Computed values

formula  space group  method  result
Ni2CuAl4  R3m, No. 160  GGA-PBEsol  density of electronic states g(E) within roughly 0.2 eV on either side of the Fermi level 0.451 states/eV per atom
VSn  I4/mmm, No. 139  vdW-DF-cx  density of electronic states g(E) within roughly 0.2 eV on either side of the Fermi level 0.835 states/eV per atom; mean magnitude of the group velocity on the Fermi surface 2.890 10⁵ m/s